optB88-vdW//rev-vdW-DF2 predicts that the reaction Ru(Me-amd)2(CO)2* → Ru(Me-amd)(CO)2* + Me-amd* on Ru(0001) precovered with 5.0 CH3 per nm² (1.59 nm² cell, Me-amd: N,N'-dimethylacetamidinate) (remark: the same calculation in rev-vdW-DF2 missed its lab check on clean surfaces' barriers; DFT didn't follow the whole path) has an activation barrier from the adsorbed reactant of 0.52 eV.
DFT-r2SCAN gives a hydrogen–sulfur defect pair (H_i–S_O) in monoclinic HfO2 (P2_1/c) (on the O site with 3 Hf neighbours at a mean 2.08 Å, net spin 0 μB at charge +1 and 1 μB at charge 0) (remark: one charge is never the lowest (negative U); such energies were too low in their lab check) a vertical photoionization energy (electron release from charge 0) of 0.83 eV.
PBE0-D3(BJ)/SMD//B3LYP-D4 predicts that the aqueous oxidation of the Si-Si bond of SiF3-SiH2BH3⁻ (a cluster model of boron-doped silicon) by HO2⁻ (3 further explicit waters, etchant at 1 mol/L, multistep oxidation) (remark: this method missed its lab check; no saddle was found, so a constrained structure stands in for it; continuum solvation is poor at so high a charge) has a Gibbs energy of the first transition state relative to the separated reactants (Si-O forms, 25 °C) of 30.2 kJ/mol.
r2SCAN+rVV10 predicts that the etch step (*N)2(*NH)Sn(NH2) + HF(g) + H2O(g) → (*N)2(*NH)SnF + H2O(g) + NH3(g) (HF replacing NH2, with H2O as the proton's relay; Sn in place of the reacting Si atom) on β-Si3N4(0001) with surface group densities of 6.0 nm⁻² for NH2 and 6.0 nm⁻² for NH (1.50 nm² cell) (remark: this method missed its lab check on barriers; a proton is already shared or passed in the adsorbed state) has an activation barrier (from the adsorbed state) of 0.40 eV.
PBEsol (partly with r2SCAN force constants) + T-matrix gives strontium incorporated on the indium sublattice (Sr_In) in InP (charge -1) (remark: not checked against measurements; the defect's scattering is probably a little low; a charged defect's resonance can depend on the cell's size) a lowest resonant phonon-scattering frequency (sharp or broad, from the scattering phase shifts) of 1.1 THz.
DFT-HSE06 gives a vacancy–zinc defect pair (v_N–Zn_Al) in AlN (net spin 0 μB at charge 0 and 1 μB at charge -1) (remark: such barriers missed their lab check, and real ones can be far lower) a classical capture barrier from the configuration-coordinate curves (electron capture at charge 0) of 0.00 eV and a Marcus capture barrier (electron capture at charge 0) of 0.01 eV.
PBEsol on rescaled r2SCAN geometries gives a free-standing (111) nanofilm (thickness 1.07 nm) of NiAl (Pm-3m) (13 atomic layers, both faces Al-terminated, with 7.1 N atoms/nm² adsorbed in an ordered layer on the top face, 300 K, current along [10-1]) (remark: not checked against measurements) a ratio to the bulk's conductivity (at the same constant relaxation time) of 0.266 and a ratio to the clean film's ballistic conductance (along the same crystal direction) of 0.710.
ωB97M-V/C-PCM//B3LYP-D4 gives Si-N cleavage by F⁻(aq) + NH4⁺(aq) in Si(OH)F2-NHSiH3 (SiN cluster model) (3 further explicit waters, etchant at 1 mol/L, its parts already together, associative path) (remark: this method missed its lab check; the change with temperature is unreliable; ωB97M-V's Si-N barriers are far below those from measured etch rates) a log10 of the Eyring rate per bond in s⁻¹ (80 °C, 1 mol/L of preassociated etchant) of 6.1.
PBE0-D4//rev-vdW-DF2 gives solid Dy(thd)3(bipy) (molecular crystal, space group P-1, 2 formula units per primitive cell) (remark: the same calculation in rev-vdW-DF2 missed its lab check on differences between like compounds) a static sublimation energy (no vibrations) of 174.6 kJ/mol, a sublimation enthalpy at 298 K of 170.3 kJ/mol and a D4 dispersion part of the static sublimation energy of 220.1 kJ/mol.
optB86b-vdW on r2SCAN geometries gives an interstitial manganese atom (Mn_i) in MoSi2 (I4/mmm) (remark: not checked against measurements; may not be converged with the cell's size) a solution energy (against bulk Mn) of 4.23 eV.
ωB97M-V//r2SCAN+rVV10 gives the reaction N2H4(g) → N2H3* + H* (dissociative adsorption; N2H3 goes to the In atom and H to the N atom) at two bonded surface atoms (bare In and bare N) on clean InN(11-20) (1.40 nm² cell) (remark: not checked against measurements) an adsorption energy before reaction (negative if bound) of -1.98 eV and a reaction energy (from the separated reactants to the product) of -1.36 eV.
DFT-r2SCAN gives an O atom (bonded to 3 In; 3.71 Å from the defect) at an O vacancy with one H 4.2 Å away (charge -1; as H on metal; the missing O was bonded to 1 In and 2 Ga; the metals nearest to the vacant site are Zn at 1.7 Å, In at 1.8 Å, In at 2.3 Å, In at 2.4 Å and Ga at 3.5 Å) in amorphous In-Ga-Zn oxide (In:Ga:Zn = 4:1:1) (remark: not checked against measurements; a learned potential made the glass; metals trap two of the electrons, and in HSE06 such forms are almost never as stable as charge +1; without the cell's charged background, about 0.2 eV higher per unit of positive charge; with the core hole its sign may differ) an initial-state O 1s binding-energy shift (relative to its element's mean in the defect-free film) of 0.04 eV and an initial-state O 1s binding-energy shift (relative to the same atom without the defect) of 0.10 eV.